1. RbKNa2O2 (P-3m1): DFT (r2SCAN) nearest neighbours (Na–O) 2.28 Å, nearest neighbours (K–Na) 2.91 Å, nearest neighbours (Rb–O) 3.10 Å
2. C3H10ClN3S (P-1): r²SCAN+rVV10 nearest neighbours (H–N) 1.03 Å, nearest neighbours (C–H) 1.09 Å, nearest neighbours (C–N) 1.18 Å, nearest neighbours (C–S) 1.63 Å, nearest neighbours (H–Cl) 2.14 Å
3. Pt3Ag2 (R-3m): DFT (r2SCAN) nearest neighbours (Ag–Ag) 2.77 Å, nearest neighbours (Pt–Pt) 2.77 Å
4. NiSn (Pbam): DFT (r2SCAN) nearest neighbours (Ni–Sn) 2.52 Å, nearest neighbours (Ni–Ni) 2.59 Å
5. Rb2TbHoTe4 (P2/m): r²SCAN+rVV10 nearest neighbours (Ho–Te) 3.08 Å, nearest neighbours (Tb–Te) 3.10 Å, nearest neighbours (Rb–Te) 3.60 Å
6. K2CrF8 (C2/m): DFT (r2SCAN) nearest neighbours (Cr–F) 1.73 Å, nearest neighbours (F–F) 1.98 Å, nearest neighbours (K–F) 2.59 Å
7. C18H20CuN6O8 (P-1): r²SCAN+rVV10 nearest neighbours (O–H) 0.98 Å, nearest neighbours (C–H) 1.08 Å, nearest neighbours (C–O) 1.26 Å, nearest neighbours (C–N) 1.32 Å, nearest neighbours (C–C) 1.38 Å, nearest neighbours (Cu–N) 1.97 Å
8. CaCuVTe3 (P21/m): r²SCAN+rVV10 nearest neighbours (Cu–Te) 2.59 Å, nearest neighbours (V–Te) 2.75 Å, nearest neighbours (Ca–Te) 3.15 Å
9. La4CuSi3 (Pmm2): DFT (r2SCAN) nearest neighbours (Cu–Si) 2.43 Å, nearest neighbours (Si–Si) 2.52 Å, nearest neighbours (La–Cu) 3.12 Å, nearest neighbours (La–Si) 3.15 Å
10. Na2Bi4O7 (C2/c): DFT (r2SCAN) nearest neighbours (Bi–O) 2.06 Å, nearest neighbours (Na–O) 2.30 Å
11. HgCl2·H2O (Cmc21): r²SCAN+rVV10 nearest neighbours (O–H) 0.98 Å, nearest neighbours (H–Cl) 2.26 Å, nearest neighbours (Hg–O) 2.36 Å
12. apatite-type Pb5(PO4)3F: DFT (r2SCAN) nearest neighbours (P–O) 1.54 Å, nearest neighbours (Pb–F) 2.46 Å, nearest neighbours (Pb–O) 2.47 Å
13. Y4Si3 (I-43d): DFT (r2SCAN) nearest neighbours (Y–Si) 2.88 Å
14. Ca2Ag (P-62m): DFT (r2SCAN) nearest neighbours (Ca–Ag) 3.10 Å
15. CdMnBr4 (R-3m): r²SCAN+U+rVV10 nearest neighbours (Mn–Br) 2.71 Å, nearest neighbours (Cd–Br) 2.77 Å
16. Rb3Na(CO3)2 (P-3m1): DFT (r2SCAN) nearest neighbours (C–O) 1.29 Å, nearest neighbours (Na–O) 2.51 Å, nearest neighbours (Rb–O) 2.83 Å
17. La2MgP2 (P4/mbm): DFT (r2SCAN) nearest neighbours (La–P) 2.89 Å, nearest neighbours (Mg–P) 2.92 Å
18. CaRh3GeSi (P-6m2): DFT (r2SCAN) nearest neighbours (Rh–Si) 2.41 Å, nearest neighbours (Rh–Ge) 2.46 Å, nearest neighbours (Ca–Ge) 3.25 Å
19. C6H15SSb (P31c): r²SCAN+rVV10 nearest neighbours (C–H) 1.09 Å, nearest neighbours (C–Sb) 2.14 Å, nearest neighbours (Sb–S) 2.28 Å
20. Rb5AuOBr2 (Cmcm): r²SCAN+rVV10 nearest neighbours (Rb–O) 2.66 Å, nearest neighbours (Rb–Au) 3.25 Å, nearest neighbours (Rb–Br) 3.45 Å
21. Ba4IrBr4 (C2/m): r²SCAN+rVV10 nearest neighbours (Ba–Ir) 2.85 Å, nearest neighbours (Ba–Br) 3.24 Å
22. V12Ga3Sb (Pmmm): DFT (r2SCAN) nearest neighbours (V–V) 2.28 Å, nearest neighbours (V–Ga) 2.64 Å, nearest neighbours (V–Sb) 2.73 Å
23. SrMgCo(PO4)2 (P-1): r²SCAN+U nearest neighbours (P–O) 1.51 Å, nearest neighbours (Co–O) 1.97 Å, nearest neighbours (Mg–O) 2.01 Å, nearest neighbours (Sr–O) 2.52 Å
24. V2Rh3Zn (P4/mmm): DFT (r2SCAN) nearest neighbours (V–Rh) 2.56 Å, nearest neighbours (Rh–Zn) 2.64 Å